{"compound": "In-Ga-Zn oxide (amorphous, 3:2:1 metal atomic ratio)", "system": "O atom (neighbours Ga at 1.83 Å (which has 3 O), Ga at 1.88 Å (4 O), Zn at 2.01 Å (4 O); 1.74 Å from the defect) at an O vacancy (charge 0; the missing O was bonded to 1 In, 1 Ga and 1 Zn; nearest metals Zn at 2.1 Å, In at 2.3 Å, Ga at 2.5 Å, Ga at 2.6 Å and Zn at 3.2 Å)", "method": "LAK ΔSCF on r2SCAN geometries", "remark": "not checked against measurements; a learned potential made the glass", "O 1s XPS binding energy shift vs. the mean over O atoms in the defect-free film [eV]": 0.00}
{"compound": "ordered Hf0.5Zr0.5O2", "space_group": "Pc, No. 7", "system": "Va_O–La_Hf complex, polar orthorhombic phase, Hf and Zr in alternate (001) planes, charge -3, on the O site with 2 Hf at 2.04 to 2.13 Å and 1 Zr at 2.17 Å, atom: O with 2 Zr at 2.09 to 2.24 Å, 1 Hf at 2.14 Å and 1 La at 2.52 Å, 2.5 Å from the defect", "method": "PBEsol ΔSCF on r2SCAN geometries", "remark": "such values missed their lab check", "O 1s core-level shift relative to the same site in the perfect crystal [eV]": -0.76, "O 1s binding energy minus its site-averaged value in the defect-free lattice [eV]": -0.53}
{"compound": "hydroxylated hexagonal La2O3(0001), with 10.0 OH per nm²", "system": "surface O atom (bonded to 2 H and 2 La; donating 2 H bonds to O; 0.3 Å above the adsorbate-free surface's top heavy atom) beside intact adsorbed hexafluoroacetylacetone (enol), coverage 0.83 per nm²", "method": "PBEsol ΔSCF on r2SCAN+rVV10 geometries", "remark": "its lab check passed, but had no case like this; one of several forms of this termination; the surface is metastable, as it has a lower form; the substrate's O line converged slowly; a bond of the surface opens; a little less sure, as it converged slowly", "O 1s chemical shift referenced to the substrate's own O 1s line [eV]": 4.08}
{"compound": "amorphous Ga-Zn oxide (Ga:Zn = 1:5)", "system": "O atom (of a hydroxyl; neighbours Zn at 1.99 Å (which has 4 O), Zn at 2.00 Å (5 O), Zn at 2.07 Å (5 O); H at 1.008 Å; 1.01 Å from the defect) at interstitial H (charge +1; as a hydroxyl; nearest metals Zn at 2.4 Å, Zn at 2.5 Å, Zn at 2.5 Å, Zn at 2.6 Å and Zn at 2.8 Å)", "method": "HSE06 ΔSCF on r2SCAN geometries", "remark": "a learned potential made the glass; includes a lasting rearrangement of the glass; without the cell's charged background, about 0.2 eV higher per unit of positive charge", "O 1s XPS binding energy shift vs. the mean over O atoms in the defect-free film [eV]": 0.50}
{"compound": "non-crystalline Al2O3 layer over a non-crystalline InGaZnO4 underlayer", "system": "O atom (bonded to 1 H at 0.97 Å, 1 Zn at 2.15 Å and 2 In at 2.30 to 2.40 Å; bonded to the added H; 6.9 Å into the amorphous InGaZnO4 from the other interface) at an O vacancy with added 2 H (charge +2; 6.8 Å into the amorphous InGaZnO4 from the interface) in a stack", "method": "PBEsol ΔSCF on HSE06 geometries", "remark": "atoms' shifts narrowly missed their lab check; one small model of the interface; includes a wider rearrangement of the stack; atoms move off their sites", "ΔBE(O 1s) vs. the interior mean of defect-free amorphous InGaZnO4 [eV]": 1.71, "initial-state contribution to the O 1s core-level shift relative to the mean line position inside defect-free amorphous InGaZnO4 [eV]": 1.18, "total minus initial-state O 1s BE shift, both measured from the mean line inside the amorphous InGaZnO4 with the defect absent [eV]": 0.53}
{"compound": "ZB InP", "system": "O_P–Be_In complex, charge 0, atom: O with 3 In at 2.18 Å, part of the defect", "method": "r2SCAN ΔSCF", "remark": "such values missed their lab check; one k-point can split like atoms by about 0.3 eV", "O 1s core-level binding energy shift relative to substitutional O on the P site in charge state +1 [eV]": -0.78, "initial-state O 1s binding-energy shift with respect to the O_P defect with charge +1 [eV]": -1.12, "final-state contribution to the O 1s core-level shift relative to O on the P site in charge state +1 [eV]": 0.34}
{"compound": "gaseous formic acid (HCOOH)", "system": "O atom (bonded to C), isolated molecule", "method": "all-electron r2SCAN ΔSCF on r2SCAN+rVV10 geometries", "O 1s binding energy shift relative to O bonded to 2 H in gas-phase H2O [eV]": -1.05}
{"compound": "hydroxylated β-Ga2O3(010), with 5.8 terminal OH and 5.8 bridging OH per nm²", "system": "O atom (in C4H10GaO; bonded to C and Ga, and to Ga of the surface; accepting an H bond from O) of the adsorbed product of the step O-GaEt2* + N2O → O-GaEt(OEt)* + N2 (earlier: GaEt3 binds at O-H and loses Et as C2H6), coverage 0.73 per nm²", "method": "HSE06 ΔSCF on r2SCAN+rVV10 geometries", "remark": "not checked against measurements; the product may have lower forms", "chemical shift ΔEb of the oxygen 1s binding energy relative to oxygen bonded to nitrogen in N2O vapour [eV]": -4.81}
{"compound": "monoclinic HfO2(001) on amorphous SiO2", "system": "O atom (bonded to 1 Si at 1.80 Å and 2 Hf at 2.03 to 2.12 Å; 3.4 Å from the defect's centre; at the interface) at an O vacancy (charge -2; 3.4 Å into the monoclinic HfO2 from the interface) in a stack", "method": "HSE06 ΔSCF", "remark": "atoms' shifts narrowly missed their lab check; one small model of the interface", "O 1s BE shift vs. the same atom without the defect [eV]": -0.06}
{"compound": "non-crystalline HfO2 layer over a non-crystalline In3GaZn2O8 underlayer", "system": "O atom (bonded to 3 Hf at 2.00 to 2.21 Å; 0.3 Å from the defect's centre; 4.3 Å into the amorphous HfO2 from the interface) at an O vacancy (charge +2; 4.4 Å into the amorphous HfO2 from the interface) in a stack", "method": "PBEsol ΔSCF on HSE06 geometries", "remark": "atoms' shifts narrowly missed their lab check; one small model of the interface; includes a wider rearrangement of the stack; atoms move off their sites; the defect has rebonded away from its first site", "ΔBE(O 1s) vs. the interior mean of defect-free amorphous HfO2 [eV]": 0.42, "initial-state contribution to the O 1s core-level shift relative to the mean line position inside defect-free amorphous HfO2 [eV]": 0.50, "total minus initial-state O 1s BE shift, both measured from the mean line inside the amorphous HfO2 with the defect absent [eV]": -0.08}
{"compound": "Hf0.5Zr0.5O2 on Si(001) with an interfacial SiO2 layer", "system": "O atom (bonded to 3 Si at 1.77 to 1.82 Å; 4.4 Å from the defect's centre; at the Si/SiO2 interface at the channel's lower face) at an O vacancy (charge +2; 2.3 Å into the amorphous SiO2 from the SiO2/Hf0.5Zr0.5O2 interface nearest the channel's lower face) in a stack", "method": "HSE06 ΔSCF", "remark": "atoms' shifts narrowly missed their lab check; one small model of the interface; includes a wider rearrangement of the stack; atoms move off their sites", "O 1s BE shift vs. the same atom without the defect [eV]": 2.16}
{"compound": "amorphous Ga-Zn oxide (Ga:Zn = 1:1)", "system": "O atom (of a hydroxyl; neighbours Ga at 1.87 Å (which has 4 O), Zn at 2.00 Å (4 O); H at 0.966 Å; 0.97 Å from the defect) at interstitial H (charge +1; as a hydroxyl; nearest metals Ga at 2.4 Å, Zn at 2.6 Å, Ga at 3.2 Å, Zn at 3.4 Å and Zn at 3.6 Å)", "method": "LAK ΔSCF on r2SCAN geometries", "remark": "a learned potential made the glass; includes a lasting rearrangement of the glass; without the cell's charged background, about 0.2 eV higher per unit of positive charge", "O 1s XPS binding energy shift vs. the mean over O atoms in the defect-free film [eV]": 1.68}